Computed values

We ran DFT (r2SCAN) on Co3Zn4 (space group I4/mmm, #139) and found that its interband part of Im ε(ω) at a photon energy of 3 eV is 12 and its interband part of Im ε(ω) at a photon energy of 5 eV is 9.2.

We ran DFT (r2SCAN) on Sr2MnN3 (space group P-1, #2) and found that its shear modulus μ is 49.7 GPa, its E-modulus is 127 GPa, its Poisson's ratio σ is 0.28, its crystal density is 4.88 g/cm^3, its incompressibility K is 92.5 GPa and its universal anisotropy factor AU is 0.60.

We ran r²SCAN+rVV10 on TlRhBr6 (space group C2/m) and found that its electron band mass is 1.30 m_e.

We ran DFT (r2SCAN) on Nb5Ga2Sn (space group Fmmm, #69) and found that its unscreened intraband plasma energy is 2.94 eV, its minimum principal-axis bare plasma energy ħω_p,min is 2.31 eV, its lowest plasmon frequency is 19.28 eV, its solar absorptance αs (opaque) is 43 %, its visible light transmittance of a 10 nm film is 20 % and its energy width ΔE of the hyperbolic window is 0.00 eV.

We ran r²SCAN+rVV10 on TlPrP2S7 (space group P2_1/c, #14) and found that its distance between the nearest phosphorus and sulfur atoms is 2.00 Å, its distance between the nearest praseodymium and sulfur atoms is 2.91 Å and its distance between the nearest thallium and sulfur atoms is 3.21 Å.

When Cm5Nb2O12 (space group C2/m, #12) is calculated with DFT (r2SCAN), the largest local spin moment inside an integration sphere is 6.41 μ_B.

When Zr2TaTe6 (space group C2/m, #12) is calculated with r²SCAN+rVV10, the reflectivity (450 nm) is 28 %, the reflectivity (550 nm) is 28 %, the reflectivity (633 nm) is 40 % and the reflectivity (650 nm) is 42 %.

We ran DFT (r2SCAN) on Pt5Cu2 (space group C2/c, #15) and found that its platinum 5d occupation number per atom is 9.0, its occupied Pt 5d band center relative to the Fermi level is -3.32 eV, its copper 3d occupation number per atom is 9.7 and its occupied Cu 3d band center relative to the Fermi level is -2.23 eV.

When Nb5GaSn2 (space group I4/mcm, #140) is calculated with DFT (r2SCAN), the intraband plasma frequency is 2.81 eV, the rms band velocity at the Fermi level is 3.13 ×10⁵ m/s, the ρλ is 22.0 ×10⁻¹⁶ Ω m², the minimum plasma frequency is 2.37 eV, the maximum plasma frequency is 3.54 eV and the resistivity–mean free path product along the best axis is 15.8 ×10⁻¹⁶ Ω m².

When LaMgPt2Ge2 (space group P-3m1) is calculated with DFT (r2SCAN), the distance between the nearest platinum and germanium atoms is 2.52 Å, the distance between the nearest magnesium and platinum atoms is 2.85 Å and the distance between the nearest lanthanum and germanium atoms is 3.27 Å.

When Cr4Ni15Ga (space group P4/mmm, #123) is calculated with DFT (r2SCAN), the net magnetization is 0.39 μB per atom.

We ran DFT (r2SCAN) on Zr2Pd3Au (space group P4mm) (remark: metallic, and in good metals electrons carry most of the heat) and found that its B/G ratio is 2.66, its vl is 4.74 km/s, its vt is 2.37 km/s, its mean acoustic wave velocity is 2.66 km/s, its Debye temperature TD is 305 K and its κ_min is 0.78 W m⁻¹ K⁻¹.

When MgPu2Cl6 (space group C2/m) is calculated with r²SCAN+rVV10, the plutonium 6d occupation number per atom is 1.5, the plutonium 6d band centre (filled states only, valence band top at zero) is -4.37 eV, the plutonium 5f occupation number per atom is 5.5, the plutonium 5f band centre (filled states only, valence band top at zero) is -0.90 eV, the chlorine 3p occupation number per atom is 5.4 and the chlorine 3p band centre (filled states only, valence band top at zero) is -5.28 eV.

When C14H16CdCl4N2 (space group P2_1/c, #14) is calculated with r²SCAN+rVV10 shifted to the HSE06 gap, the photon energy at which the direct absorption coefficient reaches 1 μm⁻¹ is 3.43 eV, the calculated onset energy in excess of the band gap Eg is 0.03 eV, the photon energy at which the direct absorption coefficient reaches 10 μm⁻¹ is 3.45 eV, the α_direct at λ = 589 nm is 0.00 per μm and the maximum theoretical PV efficiency for a 0.5-micrometer-thick absorber (direct absorption only) is 1.4 %.

We ran DFT (r2SCAN) on TaZn3 (space group Pm-3m, #221) and found that its density of states at the Fermi level is 0.29 per eV per atom.

When La3AlSe6 (space group Cmc2_1, #36) is calculated with r²SCAN+rVV10, the B0 is 54 GPa.